DFT results

Crystal	Space group	Case	Theory	Frequency below which phonons contribute 50% of κ$_{L}$ in 100 nm grains [cm^-1]	Frequency below which phonons contribute 90% of κ$_{L}$ in 100 nm grains [cm^-1]
CK$_{2}$Mn$_{3}$O$_{11}$V$_{2}$	P6$_{3}$/m	for T = 600 K	r2SCAN+U	65	285
CaF$_{6}$Pt	R$\bar{3}$	for T = 300 K	r2SCAN	45	249
H$_{4}$Na$_{2}$Pd	I4/mmm	for T = 300 K	r2SCAN	70	156
F$_{6}$NiZn	R$\bar{3}$	for T = 600 K	r2SCAN+U	70	155
MgAlBO4	Pnma	at 600 K	r2SCAN	158	391
Ca$_{2}$CoO$_{6}$W	P2$_{1}$/c	for T = 300 K	r2SCAN+U	81	270
R-MnO$_{2}$	-	for T = 300 K	r2SCAN+U	173	333
Sr2PdSn2O8	C2/m	at 300 K	r2SCAN	74	188
Ca$_{2}$CrO$_{6}$Sb	P2$_{1}$/m	for T = 600 K	r2SCAN+U	94	326
La$_{2}$OS$_{2}$	Pnma	for T = 600 K	r2SCAN	54	141
matlockite-type SrBrF	P4/nmm	at 300 K	r2SCAN	78	165
AsBa$_{2}$NZn	P2$_{1}$/m	for T = 300 K	r2SCAN+rVV10	53	136
AgCO$_{3}$	C2/c	for T = 300 K	r2SCAN	65	177
F$_{2}$Ge$_{2}$Ho$_{3}$LiO$_{8}$	C2/c	for T = 300 K	r2SCAN	53	195
Al$_{2}$BaS$_{6}$Si	P1	for T = 300 K	r2SCAN	67	251
CaS$_{6}$Sr$_{5}$	C2/m	for T = 300 K	r2SCAN+rVV10	76	147